| Crystal | Symmetry | Theory | Mean interatomic distance between cobalt and its 10 nearest neighbouring atoms [Å] |
|---|---|---|---|
| Pd2CoNi3Sn8 | P1 | r²SCAN | 2.679 |